Relaxed structures from a DFT study of these cases:
- the reaction Hf(tfac)2* + F* + Htfac(g) → Hf(tfac)3* + HF(g) (tfac = trifluoroacetylacetonate) at a top Hf atom (originally bonded to 6 F) on HfF4(100)
- the reaction Hf(tfac)3* + F* → Hf vacancy + HfF(tfac)3(g) (tfac = trifluoroacetylacetonate) at a top Hf atom (originally bonded to 6 F) on HfF4(100)
- the reaction Hf* + 4 F* → Hf vacancy + HfF4(g) at a top Hf atom (originally bonded to 6 F) on HfF4(100)
- the reaction Hf* + 4 F* + 3 Htfac(g) → Hf vacancy + HfF(tfac)3(g) + 3 HF(g) (tfac = trifluoroacetylacetonate) at a top Hf atom (originally bonded to 6 F) on HfF4(100)
- the etch reaction HfF4(s) + 3 Htfac(g) → HfF(tfac)3(g) + 3 HF(g) (tfac = trifluoroacetylacetonate) of bulk HfF4 (C2/c)
- a top Hf atom (originally bonded to 6 F) carrying 2 tfac (the surface has 2 F fewer; tfac = trifluoroacetylacetonate) on HfF4(100)
- a top Hf atom (originally bonded to 6 F) carrying 3 tfac (the surface has 3 F fewer; tfac = trifluoroacetylacetonate) on HfF4(100)

They can include metastable forms and reference structures, such as a clean host or a free molecule. Learned potentials proposed many of the starting structures, and made any amorphous part.

A slab (C15F134H12Hf32O6), relaxed in r2SCAN+rVV10 with the first 54 atoms held:
199
Lattice="12.5099 0 0 -3.1301 12.1119 0 0 0 32.5" pbc="T T F"
F 6.862 3.337 6
F -0.847 4.198 6.009
F -0.958 9.393 6
F 3.844 10.254 6.009
F 12.185 1.041 6.611
F 3.534 3.062 6.595
F 4.365 7.097 6.611
F 8.224 9.118 6.595
F 9.27 5.714 6.898
F 1.45 11.769 6.898
F 7.005 0.626 7.086
F -0.815 6.682 7.086
F 9.272 3.13 7.294
F 1.452 9.186 7.294
Hf 7.364 2.529 7.61
Hf 10.753 4.718 7.566
Hf -0.456 8.585 7.61
Hf 2.933 10.774 7.566
F 1.586 2.205 8.095
F 6.276 8.261 8.095
F 4.196 5.037 8.199
F 8.885 11.093 8.199
F 5.468 2.561 8.308
F 10.158 8.617 8.308
F 11.482 2.902 8.389
F 3.661 8.958 8.389
Hf -0.117 1.059 8.47
Hf 3.429 3.119 8.461
Hf 4.573 7.115 8.47
Hf 8.118 9.175 8.461
F 7.421 4.031 8.985
F -0.319 5.206 9.028
F -0.399 10.087 8.985
F 4.371 11.262 9.028
F 1.973 4.347 9.243
F 6.662 10.404 9.243
F 10.512 0.708 9.254
F 3.602 1.217 9.28
F 8.157 1.512 9.276
F 6.129 6.044 9.302
F 2.691 6.764 9.254
F 8.292 7.274 9.28
F 0.337 7.568 9.277
F -1.691 12.1 9.302
F 9.638 5.04 9.384
F 1.818 11.096 9.384
F 0.243 1.979 10.409
F 4.248 3.604 10.396
Hf 7.881 5.522 10.368
Hf 1.084 5.927 10.354
F 4.932 8.034 10.41
F 8.938 9.661 10.396
Hf 0.06 11.578 10.368
Hf 5.774 11.983 10.354
F 7.16 0.3 11.414
F 6.284 4.601 11.421
F 2.769 5.4 11.427
F -0.648 6.372 11.442
F 0.847 9.957 11.443
F -1.531 10.648 11.399
F 7.458 11.453 11.428
F 4.67 0.382 11.505
F 2.286 0.923 11.509
F 9.443 1.514 11.511
F 8.652 3.91 11.459
F 0.6 4.207 11.452
F 9.361 6.45 11.496
F 6.977 6.975 11.52
F 1.624 7.579 11.507
F 5.296 10.255 11.464
F -0.004 0.391 12.338
Hf 0.912 2.283 12.331
F 2.783 3.084 12.347
Hf 4.385 4.422 12.318
F 4.687 6.439 12.341
Hf 5.607 8.321 12.34
Hf 9.078 10.482 12.304
F 7.473 9.133 12.354
F 5.179 2.569 12.734
F 11.427 2.568 12.724
F 9.856 8.622 12.732
F 3.612 8.617 12.753
F 10.344 4.747 13.035
Hf 5.976 0.703 13.11
F 7.559 2.054 13.086
Hf 9.428 2.871 13.119
Hf 10.638 6.762 13.128
F -0.27 8.121 13.136
Hf 1.603 8.927 13.105
F 2.541 10.797 13.056
F 0.911 3.64 13.949
F 0.273 10.289 13.944
F -2.112 10.822 13.88
F 4.065 0.546 13.983
F 9.729 0.973 14.024
F 1.641 1.239 13.98
F 8.07 4.172 14.025
F 5.672 4.762 13.951
F 3.174 4.865 13.995
F -0.262 5.795 14.032
F 8.715 6.544 13.982
F 1.909 7.03 13.998
F 6.288 7.254 14.031
F 5.619 9.653 13.963
F 7.878 10.91 13.999
F 4.474 11.826 13.984
F 10.186 3.23 15.016
F 6.128 1.456 15.051
Hf 1.458 5.293 15.106
Hf 7.132 5.683 15.124
F -1.784 7.541 15.068
F 2.287 9.273 15.059
Hf 6.156 11.304 15.097
Hf -0.663 11.768 15.051
F 0.706 0.007 16.036
F -1.064 9.967 16.098
F 8.366 0.724 16.213
F 2.209 3.701 16.208
F 6.734 3.897 16.204
F -0.145 4.469 16.227
F 8.899 5.183 16.203
F 0.538 6.911 16.186
F 6.906 9.734 16.239
F 4.478 10.428 16.175
F 1.085 11.289 16.164
F 2.885 1.228 16.294
F 5.411 6.032 16.281
F 7.627 7.256 16.306
F 2.872 6.082 16.354
F 7.552 12.104 16.36
Hf -0.952 8.099 16.949
Hf 2.595 10.17 16.947
Hf 6.943 1.99 16.951
Hf 10.476 4.087 16.955
F 11.331 2.255 17.081
F 4.952 2.377 17.155
F 3.344 8.289 17.182
F 9.581 8.624 17.188
F 6.21 0.056 17.321
F 8.782 2.92 17.27
F 10.872 6.162 17.307
F 0.885 9.073 17.381
F 5.69 8.044 17.716
Hf 12.157 0.404 17.843
F 1.06 1.961 17.913
Hf 3.003 2.624 17.857
F 3.995 4.473 17.921
Hf 7.624 8.644 17.921
Hf 4.194 6.563 17.977
F 8.289 10.572 18.172
F -1.97 11.623 18.613
F 7.001 2.04 18.849
F 10.599 4.102 18.85
F -0.968 8.155 18.849
O 8.317 6.967 18.904
O 2.796 10.184 18.932
F 3.537 1.176 18.964
O 5.845 5.779 18.989
O 2.383 6.241 18.988
F 11.187 0.904 19.394
O 2.202 3.581 19.486
F 6.972 9.071 19.678
C 8.595 6.147 19.835
O 4.246 7.834 19.761
H 1.433 8.487 19.791
H 5.859 0.57 19.942
C 6.392 5.08 19.89
H 10.698 6.364 19.908
C 1.609 6.369 19.992
F 4.991 3.143 20.128
C 3.119 10.612 20.105
C 7.728 5.109 20.231
C 1.403 3.954 20.386
C 1.312 7.719 20.546
H 1.375 11.737 20.485
C 1.044 5.259 20.646
C 9.855 6.36 20.597
C 2.457 11.844 20.587
C 4.496 8.627 20.696
F 1.067 1.649 20.834
C 5.428 4.246 20.758
C 4.018 9.923 20.906
H 8.069 4.447 21.009
F 4.342 4.987 21.047
H 0.305 7.755 20.957
H 9.811 7.353 21.053
C 0.879 2.862 21.336
H 10.001 5.598 21.358
H 2.012 7.908 21.366
H 0.361 5.444 21.462
F -0.42 3.029 21.607
F 6.152 7.124 21.563
H 2.723 12.073 21.616
H 4.294 10.392 21.838
F 5.978 3.854 21.908
C 5.251 8.041 21.91
F 1.552 2.936 22.505
F 5.871 8.97 22.639
F 4.342 7.434 22.708

A slab (C15F134H12Hf32O6), relaxed in r2SCAN+rVV10 with the first 54 atoms held:
199
Lattice="12.5099 0 0 -3.1301 12.1119 0 0 0 32.5" pbc="T T F"
F 6.862 3.337 6
F -0.847 4.198 6.009
F -0.958 9.393 6
F 3.844 10.254 6.009
F 12.185 1.041 6.611
F 3.534 3.062 6.595
F 4.365 7.097 6.611
F 8.224 9.118 6.595
F 9.27 5.714 6.898
F 1.45 11.769 6.898
F 7.005 0.626 7.086
F -0.815 6.682 7.086
F 9.272 3.13 7.294
F 1.452 9.186 7.294
Hf 7.364 2.529 7.61
Hf 10.753 4.718 7.566
Hf -0.456 8.585 7.61
Hf 2.933 10.774 7.566
F 1.586 2.205 8.095
F 6.276 8.261 8.095
F 4.196 5.037 8.199
F 8.885 11.093 8.199
F 5.468 2.561 8.308
F 10.158 8.617 8.308
F 11.482 2.902 8.389
F 3.661 8.958 8.389
Hf -0.117 1.059 8.47
Hf 3.429 3.119 8.461
Hf 4.573 7.115 8.47
Hf 8.118 9.175 8.461
F 7.421 4.031 8.985
F -0.319 5.206 9.028
F -0.399 10.087 8.985
F 4.371 11.262 9.028
F 1.973 4.347 9.243
F 6.662 10.404 9.243
F 10.512 0.708 9.254
F 3.602 1.217 9.28
F 8.157 1.512 9.276
F 6.129 6.044 9.302
F 2.691 6.764 9.254
F 8.292 7.274 9.28
F 0.337 7.568 9.277
F -1.691 12.1 9.302
F 9.638 5.04 9.384
F 1.818 11.096 9.384
F 0.243 1.979 10.409
F 4.248 3.604 10.396
Hf 7.881 5.522 10.368
Hf 1.084 5.927 10.354
F 4.932 8.034 10.41
F 8.938 9.661 10.396
Hf 0.06 11.578 10.368
Hf 5.774 11.983 10.354
F 7.159 0.294 11.41
F 6.286 4.598 11.42
F 2.765 5.396 11.429
F -0.647 6.381 11.439
F 0.853 9.951 11.431
F -1.528 10.646 11.412
F 7.457 11.449 11.426
F 4.667 0.382 11.505
F 2.286 0.918 11.52
F 9.449 1.516 11.505
F 8.656 3.915 11.457
F 0.597 4.205 11.451
F 9.364 6.454 11.493
F 6.976 6.971 11.521
F 1.622 7.576 11.511
F 5.297 10.253 11.461
F -0.006 0.387 12.329
Hf 0.91 2.28 12.335
Hf 4.386 4.422 12.314
F 4.685 6.438 12.332
Hf 5.606 8.321 12.339
Hf 9.076 10.479 12.305
F 2.783 3.079 12.353
F 7.477 9.125 12.352
F 5.175 2.571 12.727
F 11.427 2.566 12.728
F 3.612 8.619 12.748
F 9.862 8.624 12.749
F 10.345 4.748 13.037
Hf 5.975 0.71 13.107
F 7.555 2.063 13.053
Hf 9.424 2.875 13.114
Hf 10.64 6.759 13.129
Hf 1.605 8.93 13.101
F 2.546 10.8 13.053
F -0.266 8.123 13.161
F 0.919 3.631 13.946
F 5.672 4.762 13.95
F 0.267 10.317 13.899
F -2.142 10.831 13.911
F 4.073 0.553 13.992
F 9.717 0.986 14.017
F 1.601 1.214 14.008
F 8.068 4.164 14.035
F 3.185 4.871 13.994
F -0.232 5.787 13.996
F 8.7 6.537 13.963
F 1.931 7.036 13.999
F 6.268 7.255 14.032
F 5.616 9.661 13.954
F 7.863 10.912 13.983
F 4.469 11.842 13.985
F 6.148 1.499 15.035
F 10.183 3.241 15.014
Hf 1.471 5.298 15.095
Hf 7.123 5.686 15.125
F -1.783 7.466 15.082
F 2.265 9.278 15.058
Hf 6.15 11.314 15.089
Hf -0.657 11.75 15.05
F -1.03 9.886 16.041
F 8.385 0.727 16.227
F 2.911 1.247 16.243
F 2.219 3.699 16.173
F 6.743 3.909 16.214
F -0.144 4.473 16.205
F 8.901 5.203 16.208
F 0.55 6.902 16.171
F 6.88 9.749 16.243
F 4.469 10.431 16.153
F 1.057 11.272 16.182
F -2.324 11.997 16.22
F 5.413 6.03 16.307
F 7.627 7.28 16.267
F 7.586 12.11 16.298
F 2.847 6.083 16.398
Hf 6.954 1.997 16.949
Hf 10.477 4.097 16.943
F 11.336 2.265 17.039
Hf -0.921 8.068 16.959
Hf 2.603 10.169 16.956
F 4.966 2.396 17.159
F 3.354 8.286 17.201
F 9.609 8.546 17.187
F 6.189 0.083 17.257
F 8.79 2.934 17.278
F 10.894 6.135 17.34
F 0.904 9.067 17.396
F 5.714 8.017 17.732
F 1.052 1.97 17.837
Hf 3.008 2.626 17.81
Hf 12.1 0.453 17.872
F 3.974 4.488 17.91
Hf 7.643 8.661 17.882
Hf 4.192 6.57 18.025
F 8.454 10.552 18.041
F 6.996 2.044 18.848
F 10.653 4.057 18.843
F 3.488 1.158 18.926
O 8.234 6.973 18.904
F -0.939 8.123 18.856
O 2.927 10.259 18.902
O 5.793 5.741 19.049
O 2.403 6.283 19.136
F -2.232 11.923 19.115
F 10.8 0.869 19.203
O 2.177 3.593 19.405
F 7.005 9.221 19.6
C 8.554 6.154 19.823
O 4.311 7.877 19.784
H 5.812 0.593 19.949
C 6.386 5.03 19.91
H 10.661 6.313 19.89
F 4.924 3.137 20.111
C 1.589 6.222 20.113
F 1.38 8.6 20.102
C 3.196 10.656 20.099
C 7.729 5.08 20.211
C 1.279 3.788 20.272
H -0.42 2.556 20.421
H 1.395 11.666 20.498
C 0.976 5.107 20.65
C 9.814 6.405 20.569
C 2.469 11.848 20.59
H 1.11 1.706 20.715
C 4.597 8.692 20.689
C 5.459 4.168 20.787
C 0.571 2.636 20.886
H 9.814 7.438 20.922
C 1.277 7.527 20.871
C 4.1 9.981 20.9
H 8.105 4.411 20.969
F 4.435 4.929 21.216
H 0.258 5.259 21.44
H 9.936 5.718 21.402
F 0.058 7.522 21.426
F 6.326 7.221 21.453
H 2.724 12.083 21.62
H 4.369 10.452 21.833
F 6.076 3.662 21.856
F 2.163 7.651 21.884
C 5.48 8.174 21.851
H 0.404 2.803 21.95
F 6.197 9.149 22.417
F 4.699 7.638 22.809

A slab (C15F134H12Hf32O6), relaxed in r2SCAN+rVV10 with the first 54 atoms held:
199
Lattice="12.5099 0 0 -3.1301 12.1119 0 0 0 32.5" pbc="T T F"
F 6.862 3.337 6
F -0.847 4.198 6.009
F -0.958 9.393 6
F 3.844 10.254 6.009
F 12.185 1.041 6.611
F 3.534 3.062 6.595
F 4.365 7.097 6.611
F 8.224 9.118 6.595
F 9.27 5.714 6.898
F 1.45 11.769 6.898
F 7.005 0.626 7.086
F -0.815 6.682 7.086
F 9.272 3.13 7.294
F 1.452 9.186 7.294
Hf 7.364 2.529 7.61
Hf 10.753 4.718 7.566
Hf -0.456 8.585 7.61
Hf 2.933 10.774 7.566
F 1.586 2.205 8.095
F 6.276 8.261 8.095
F 4.196 5.037 8.199
F 8.885 11.093 8.199
F 5.468 2.561 8.308
F 10.158 8.617 8.308
F 11.482 2.902 8.389
F 3.661 8.958 8.389
Hf -0.117 1.059 8.47
Hf 3.429 3.119 8.461
Hf 4.573 7.115 8.47
Hf 8.118 9.175 8.461
F 7.421 4.031 8.985
F -0.319 5.206 9.028
F -0.399 10.087 8.985
F 4.371 11.262 9.028
F 1.973 4.347 9.243
F 6.662 10.404 9.243
F 10.512 0.708 9.254
F 3.602 1.217 9.28
F 8.157 1.512 9.276
F 6.129 6.044 9.302
F 2.691 6.764 9.254
F 8.292 7.274 9.28
F 0.337 7.568 9.277
F -1.691 12.1 9.302
F 9.638 5.04 9.384
F 1.818 11.096 9.384
F 0.243 1.979 10.409
F 4.248 3.604 10.396
Hf 7.881 5.522 10.368
Hf 1.084 5.927 10.354
F 4.932 8.034 10.41
F 8.938 9.661 10.396
Hf 0.06 11.578 10.368
Hf 5.774 11.983 10.354
F 7.159 0.296 11.409
F 6.285 4.598 11.421
F 2.765 5.396 11.429
F -0.646 6.379 11.44
F 0.854 9.954 11.434
F -1.527 10.645 11.411
F 7.457 11.449 11.426
F 4.669 0.382 11.504
F 2.287 0.918 11.52
F 9.447 1.515 11.507
F 8.653 3.913 11.455
F 0.598 4.204 11.451
F 9.363 6.455 11.493
F 6.976 6.971 11.521
F 1.623 7.577 11.509
F 5.297 10.254 11.462
F -0.005 0.386 12.327
Hf 0.91 2.28 12.335
Hf 4.386 4.423 12.315
F 4.684 6.439 12.333
Hf 5.606 8.321 12.339
Hf 9.076 10.479 12.304
F 2.783 3.079 12.354
F 7.477 9.126 12.352
F 5.175 2.571 12.729
F 11.427 2.565 12.727
F 3.612 8.62 12.749
F 9.862 8.624 12.747
F 10.347 4.747 13.027
Hf 5.975 0.71 13.106
F 7.554 2.065 13.057
Hf 9.425 2.876 13.113
Hf 10.639 6.759 13.13
Hf 1.605 8.928 13.103
F 2.544 10.8 13.062
F -0.265 8.12 13.158
F 0.917 3.634 13.944
F 5.673 4.763 13.95
F 0.266 10.311 13.905
F -2.141 10.83 13.91
F 4.067 0.552 13.986
F 9.72 0.991 14.022
F 1.599 1.216 14.009
F 8.07 4.166 14.034
F 3.185 4.871 13.995
F -0.241 5.786 14.007
F 8.705 6.536 13.967
F 1.927 7.031 13.995
F 6.271 7.253 14.031
F 5.617 9.658 13.955
F 7.863 10.913 13.983
F 4.477 11.842 13.975
F 6.144 1.486 15.036
F 10.189 3.251 15.011
Hf -0.657 11.751 15.05
Hf 1.471 5.297 15.097
Hf 7.123 5.686 15.126
F -1.782 7.479 15.081
F 2.265 9.27 15.06
Hf 6.15 11.315 15.087
F -1.033 9.895 16.053
F 4.464 10.432 16.146
F 8.383 0.724 16.225
F 2.911 1.243 16.245
F 2.223 3.696 16.168
F 6.742 3.902 16.207
F -0.137 4.471 16.214
F 8.895 5.203 16.214
F 0.551 6.904 16.171
F 6.874 9.751 16.246
F 1.064 11.273 16.177
F -2.328 12.003 16.213
F 5.417 6.027 16.311
F 7.627 7.284 16.263
F 7.583 12.109 16.298
F 2.846 6.083 16.399
Hf 6.953 1.995 16.949
Hf 10.478 4.098 16.943
F 11.334 2.265 17.038
Hf -0.919 8.07 16.959
Hf 2.603 10.168 16.958
F 4.966 2.393 17.16
F 3.356 8.285 17.203
F 9.61 8.542 17.196
F 6.191 0.082 17.267
F 8.791 2.931 17.272
F 10.892 6.135 17.333
F 0.904 9.07 17.398
F 5.715 8.012 17.735
F 1.05 1.974 17.835
Hf 3.008 2.625 17.81
Hf 12.1 0.454 17.869
F 3.971 4.486 17.904
Hf 7.642 8.663 17.881
Hf 4.192 6.567 18.028
F 8.456 10.553 18.038
F 6.998 2.053 18.849
F 10.651 4.058 18.843
F 3.484 1.154 18.924
O 8.223 6.971 18.904
F -0.931 8.113 18.856
O 2.928 10.256 18.904
O 5.781 5.733 19.063
O 2.406 6.28 19.141
F -2.227 11.922 19.106
F 10.803 0.868 19.204
O 2.177 3.592 19.405
F 7.003 9.228 19.598
C 8.55 6.15 19.819
O 4.31 7.879 19.784
H 5.82 0.594 19.945
C 6.385 5.016 19.911
H 10.656 6.322 19.882
F 4.91 3.132 20.097
C 1.591 6.22 20.118
F 1.383 8.597 20.105
C 3.199 10.657 20.099
C 7.73 5.069 20.204
C 1.28 3.786 20.274
H -0.42 2.556 20.423
H 1.4 11.672 20.497
C 9.81 6.403 20.563
C 2.475 11.852 20.588
H 1.109 1.703 20.711
C 0.979 5.104 20.655
C 4.598 8.692 20.69
C 5.47 4.141 20.786
C 0.572 2.633 20.886
H 9.803 7.433 20.926
C 1.28 7.525 20.875
C 4.102 9.982 20.901
H 8.114 4.396 20.953
F 4.463 4.901 21.255
H 0.262 5.256 21.446
H 9.938 5.71 21.391
F 6.329 7.221 21.448
F 0.059 7.52 21.429
H 2.731 12.089 21.617
F 6.104 3.603 21.829
C 5.484 8.174 21.848
H 4.373 10.454 21.833
F 2.164 7.65 21.888
H 0.407 2.797 21.951
F 6.203 9.148 22.414
F 4.706 7.638 22.808

A slab (C15F134H12Hf32O6), relaxed in r2SCAN+rVV10 with the first 54 atoms held:
199
Lattice="12.5099 0 0 -3.1301 12.1119 0 0 0 32.5" pbc="T T F"
F 6.862 3.337 6
F -0.847 4.198 6.009
F -0.958 9.393 6
F 3.844 10.254 6.009
F 12.185 1.041 6.611
F 3.534 3.062 6.595
F 4.365 7.097 6.611
F 8.224 9.118 6.595
F 9.27 5.714 6.898
F 1.45 11.769 6.898
F 7.005 0.626 7.086
F -0.815 6.682 7.086
F 9.272 3.13 7.294
F 1.452 9.186 7.294
Hf 7.364 2.529 7.61
Hf 10.753 4.718 7.566
Hf -0.456 8.585 7.61
Hf 2.933 10.774 7.566
F 1.586 2.205 8.095
F 6.276 8.261 8.095
F 4.196 5.037 8.199
F 8.885 11.093 8.199
F 5.468 2.561 8.308
F 10.158 8.617 8.308
F 11.482 2.902 8.389
F 3.661 8.958 8.389
Hf -0.117 1.059 8.47
Hf 3.429 3.119 8.461
Hf 4.573 7.115 8.47
Hf 8.118 9.175 8.461
F 7.421 4.031 8.985
F -0.319 5.206 9.028
F -0.399 10.087 8.985
F 4.371 11.262 9.028
F 1.973 4.347 9.243
F 6.662 10.404 9.243
F 10.512 0.708 9.254
F 3.602 1.217 9.28
F 8.157 1.512 9.276
F 6.129 6.044 9.302
F 2.691 6.764 9.254
F 8.292 7.274 9.28
F 0.337 7.568 9.277
F -1.691 12.1 9.302
F 9.638 5.04 9.384
F 1.818 11.096 9.384
F 0.243 1.979 10.409
F 4.248 3.604 10.396
Hf 7.881 5.522 10.368
Hf 1.084 5.927 10.354
F 4.932 8.034 10.41
F 8.938 9.661 10.396
Hf 0.06 11.578 10.368
Hf 5.774 11.983 10.354
F 7.157 0.282 11.418
F 0.612 4.201 11.442
F 6.283 4.606 11.424
F 2.78 5.41 11.423
F 0.842 9.961 11.447
F -1.529 10.649 11.401
F 7.474 11.462 11.413
F 4.666 0.388 11.507
F 2.288 0.923 11.516
F 9.44 1.519 11.501
F 8.646 3.91 11.457
F -0.644 6.355 11.461
F 9.354 6.441 11.517
F 6.979 6.98 11.514
F 1.623 7.582 11.499
F 5.311 10.252 11.456
Hf 0.913 2.284 12.343
Hf 4.383 4.425 12.315
Hf 5.613 8.316 12.337
Hf 9.086 10.483 12.3
F 0.013 0.392 12.356
F 2.784 3.087 12.351
F 4.699 6.442 12.366
F 7.477 9.137 12.363
F 5.168 2.571 12.732
F 11.421 2.566 12.708
F 3.61 8.621 12.719
F 9.857 8.62 12.732
F 10.337 4.743 13.044
Hf 5.961 0.71 13.109
F 7.55 2.048 13.055
Hf 9.42 2.877 13.107
F -0.263 8.11 13.13
Hf 1.608 8.919 13.102
F 2.522 10.8 13.059
Hf 10.634 6.763 13.158
F 0.902 3.661 13.928
F 5.589 9.668 13.928
F -2.106 10.813 13.897
F 4.06 0.54 14.007
F 9.706 0.973 13.993
F 1.66 1.242 14.016
F 5.678 4.748 13.957
F 3.192 4.877 13.992
F 8.732 6.523 14.035
F 1.914 7.014 13.983
F 6.33 7.265 14.044
F 0.273 10.262 13.967
F 7.874 10.961 13.951
F 4.436 11.826 13.994
F 8.059 4.134 14.055
F -0.292 5.801 14.09
F 6.121 1.507 15.039
F 10.232 3.196 15.004
F 2.342 9.234 15.043
Hf 6.14 11.316 15.043
Hf 1.492 5.304 15.126
F -1.784 7.618 15.078
Hf -0.651 11.743 15.073
Hf 7.091 5.658 15.158
F 0.694 0.002 16.046
F 7.04 9.711 16.016
F 2.265 3.599 16.077
F 1.136 11.225 16.138
F 8.373 0.738 16.172
F 8.883 5.097 16.199
F 0.553 6.938 16.165
F -1.058 9.976 16.155
F 4.568 10.403 16.193
F 6.7 3.879 16.26
F -0.075 4.458 16.252
F 5.452 6.104 16.281
F 7.54 12.095 16.335
F 2.909 1.11 16.436
F 7.727 7.186 16.412
F 2.823 5.995 16.46
Hf 10.523 4.056 16.918
Hf 2.654 10.099 16.947
Hf 6.939 1.969 16.958
Hf -0.91 8.081 16.975
F 11.473 2.236 17.053
F 6.239 0.037 17.245
F 4.926 2.296 17.231
F 10.843 6.135 17.2
F 3.405 8.237 17.199
F 8.834 2.867 17.285
F 9.6 8.654 17.27
F 0.908 9.068 17.404
Hf 12.088 0.326 17.826
Hf 2.952 2.693 17.82
F 5.718 8.256 17.798
Hf 7.618 8.7 17.759
F 4.047 4.468 17.948
F 1.167 1.629 18.11
Hf 4.122 6.536 18.3
F 7.787 10.617 18.303
H 8.529 5.488 18.596
F -2.261 11.219 18.552
O 1.706 4.017 18.808
F 10.764 4.058 18.8
O 6.108 5.969 18.777
F 6.999 2.022 18.859
F -0.944 7.964 18.861
O 2.906 10.264 18.902
O 2.131 6.753 18.974
F 11.141 0.908 19.371
F 3.523 1.962 19.487
C 8.158 5.074 19.531
F 7.929 8.094 19.524
C 6.677 5.161 19.584
H 8.495 4.05 19.669
H 5.618 0.626 19.836
O 4.355 8.076 19.787
C 1.028 4.138 19.88
C 1.339 6.573 19.96
C 3.126 10.731 20.083
H -0.387 2.616 20.182
O 3.921 5.539 20.236
H 8.576 5.68 20.34
F 1.116 8.941 20.255
C 0.732 5.415 20.379
H 1.259 11.635 20.419
C 2.317 11.896 20.508
H 1.268 2.132 20.568
C 0.553 2.949 20.63
C 5.992 4.433 20.561
C 4.594 8.863 20.725
C 4.692 4.76 20.87
C 1.113 7.775 20.896
C 4.052 10.135 20.926
H 6.543 3.752 21.189
H 0.086 5.474 21.24
H 5.664 0.085 21.529
F 6.071 7.198 21.593
F -0.026 7.69 21.588
H 0.359 3.202 21.669
F 2.124 7.802 21.797
C 5.531 8.386 21.857
H 4.277 10.627 21.861
F 2.924 3.636 21.988
F 6.524 9.268 22.044
C 4.097 4.253 22.186
F 4.904 3.392 22.82
F 3.875 5.292 23.004
F 4.851 8.286 23.011

A molecule (C15F10H12HfO6), relaxed in r2SCAN+rVV10:
44
C15F10H12HfO6
Hf -0.929 -0.855 -0.336
F -2.295 -2.104 -0.826
O -0.968 1.248 0.209
C -0.962 2.291 -0.505
C -0.649 3.557 0.298
F -0.586 4.658 -0.463
F 0.522 3.427 0.934
F -1.599 3.757 1.229
C -1.227 2.38 -1.858
C -1.602 1.244 -2.595
C -1.947 1.361 -4.043
O -1.679 0.081 -2.093
H -1.192 3.342 -2.343
H -1.179 0.841 -4.622
H -2.007 2.394 -4.375
H -2.889 0.846 -4.232
O 0.521 -0.799 1.281
C 0.421 -0.376 2.468
C 1.781 -0.195 3.149
F 2.422 -1.374 3.217
F 2.547 0.645 2.442
F 1.681 0.287 4.396
C -0.741 -0.105 3.164
C -2 -0.34 2.586
C -3.249 -0.099 3.367
O -2.153 -0.765 1.399
H -0.68 0.248 4.181
H -3.916 -0.954 3.256
H -3.761 0.764 2.933
H -3.053 0.096 4.418
O 0.834 -0.115 -1.367
C 2.005 -0.586 -1.448
C 3.019 0.434 -1.972
F 2.681 0.824 -3.213
F 3.029 1.522 -1.192
F 4.268 -0.049 -2.022
C 2.411 -1.872 -1.148
C 1.482 -2.847 -0.747
C 1.922 -4.249 -0.482
O 0.244 -2.609 -0.595
H 3.448 -2.143 -1.268
H 1.255 -4.94 -0.997
H 1.817 -4.444 0.588
H 2.953 -4.426 -0.777

A molecule (C15F10H12HfO6), relaxed in r2SCAN+rVV10:
44
C15F10H12HfO6
Hf -0.827 0.603 0.024
F -2.353 1.631 0.531
O 0.218 1.318 -1.681
C 1.262 2.033 -1.8
C 1.876 1.951 -3.199
F 2.245 0.688 -3.465
F 0.982 2.32 -4.128
F 2.958 2.73 -3.339
C 1.839 2.839 -0.845
C 1.249 2.983 0.432
C 1.809 3.961 1.414
O 0.239 2.325 0.799
H 2.711 3.42 -1.099
H 2.646 4.527 1.012
H 2.127 3.42 2.308
H 1.015 4.641 1.726
O -0.789 0.164 2.128
C -0.004 -0.53 2.831
C -0.498 -0.705 4.272
F 0.315 -1.476 5.012
F -1.713 -1.264 4.285
F -0.586 0.489 4.878
C 1.198 -1.104 2.455
C 1.725 -0.941 1.161
C 3.022 -1.586 0.792
O 1.152 -0.266 0.254
H 1.751 -1.68 3.179
H 3.658 -0.859 0.285
H 2.816 -2.384 0.073
H 3.539 -2.007 1.65
O -1.224 -1.5 0.143
C -1.904 -2.332 -0.535
C -1.809 -3.755 0.017
F -0.532 -4.175 -0.021
F -2.548 -4.632 -0.677
F -2.212 -3.792 1.292
C -2.655 -2.071 -1.659
C -2.71 -0.763 -2.186
C -3.528 -0.466 -3.401
O -2.084 0.204 -1.674
H -3.195 -2.871 -2.14
H -4.001 -1.354 -3.813
H -2.89 0 -4.153
H -4.292 0.267 -3.136
